Calculations on BaCu(SeO₃)₂ (space group Pmn2₁) with HSE06 yield a maximum absolute local magnetic moment on Cu (atomic-sphere integration) of 0.76 Bohr magnetons and a maximum absolute local magnetic moment on O (atomic-sphere integration) of 0.10 Bohr magnetons.
With HSE06, we obtain for Mn2HfWO8 (space group Cmmm) a maximum absolute local magnetic moment on Mn (atomic-sphere integration) of 3.35 Bohr magnetons.
Calculations on NaTlUBr₆ (space group P3̄1c) with HSE06 yield a maximum absolute local magnetic moment on U (atomic-sphere integration) of 1.95 Bohr magnetons.
Calculations on Cs₂KV₂F₇ (space group I4/mmm) with HSE06 yield a maximum absolute local magnetic moment on V (atomic-sphere integration) of 2.26 Bohr magnetons.
Calculations on NbMn₂P₁₂ (space group C2/c) with HSE06 yield a maximum absolute local magnetic moment on Mn (atomic-sphere integration) of 0.80 Bohr magnetons and a maximum absolute local magnetic moment on Nb (atomic-sphere integration) of 0.51 Bohr magnetons.
Calculations on La₄IrO₇ (space group C2/m) with HSE06 yield a maximum absolute local magnetic moment on Ir (atomic-sphere integration) of 0.53 Bohr magnetons and a maximum absolute local magnetic moment on O (atomic-sphere integration) of 0.22 Bohr magnetons.
Calculations on Ba₂VBr₆ (space group P2₁/c) with HSE06 yield a maximum absolute local magnetic moment on V (atomic-sphere integration) of 2.57 Bohr magnetons.
With HSE06, we obtain for AgMnO₃ (space group P4/mbm) a maximum absolute local magnetic moment on Mn (atomic-sphere integration) of 2.52 Bohr magnetons and a maximum absolute local magnetic moment on Ag (atomic-sphere integration) of 0.44 Bohr magnetons.
With HSE06, we obtain for Mg₂WMoO₆ (space group P1) a maximum absolute local magnetic moment on Mo (atomic-sphere integration) of 1.68 Bohr magnetons and a maximum absolute local magnetic moment on W (atomic-sphere integration) of 0.41 Bohr magnetons.
Calculations on KCu₆Cl₁₂ (space group R3̄) with HSE06 yield a maximum absolute local magnetic moment on Cu (atomic-sphere integration) of 0.56 Bohr magnetons and a maximum absolute local magnetic moment on Cl (atomic-sphere integration) of 0.12 Bohr magnetons.
Calculations on Cr₃TeI₆Cl (space group P3m1) with HSE06 yield a maximum absolute local magnetic moment on Cr (atomic-sphere integration) of 3.21 Bohr magnetons, a maximum absolute local magnetic moment on Te (atomic-sphere integration) of 0.39 Bohr magnetons and a maximum absolute local magnetic moment on I (atomic-sphere integration) of 0.10 Bohr magnetons.
Calculations on La₂ZnVO₆ (space group P2₁/c) with HSE06 yield a maximum absolute local magnetic moment on V (atomic-sphere integration) of 0.77 Bohr magnetons.